Computed values

Formula	Case	Functional	Remark	¹⁷O Fermi contact term [MHz]	Smallest-magnitude principal value of the ¹⁷O hyperfine tensor [MHz]	Intermediate-magnitude principal value of the ¹⁷O hyperfine tensor [MHz]	Largest-magnitude ¹⁷O A-tensor principal component [MHz]
low-density a-InGaZnO₄ model with ρ = 5.24 g·cm⁻³	O atom (neighbours Ga at 1.81 Å (which has 3 O), Ga at 1.94 Å (5 O), In at 2.11 Å (5 O); 4.58 Å from the defect) at an O vacancy holding one H (charge 0; as H on metal; the missing O was bonded to 1 In and 2 Zn; nearest metals Zn at 1.9 Å, In at 2.4 Å, Zn at 2.9 Å, Ga at 3.1 Å and Ga at 3.4 Å)	HSE06 on r2SCAN geometries	not checked against measurements; a learned potential made the glass; the structure isn't a minimum in HSE06; this form is never the stable one in HSE06	-28.0	-16.9	-17.3	-49.6